Computed values

Formula; System; Method; Remark; Shortest C-Rh distance (adsorbate C, surface Rh) [angstrom]; Longest C-C bond length in the adsorbate [angstrom]; Longest carbon-hydrogen bond length in the adsorbate [angstrom]
CHCCCHCHC adsorbed on Rh(211) already carrying 5.6 O adatoms per square nanometre; slab area 1.07 × 10⁻¹⁴ cm² per cell; rev-vdW-DF2; "the layer rearranges into a higher form than its reference, and a lower one may exist; the search may have missed a lower arrangement of the layer"; 1.93; 1.47; 1.10